Within r2SCAN, Cu6SiGe (P21/m) (2 + 2 superlattice) is found to have a Ge–neighbour distance averaged over the 12 closest atoms of 2.583 Å and a Si–neighbour distance averaged over the 12 closest atoms of 2.555 Å.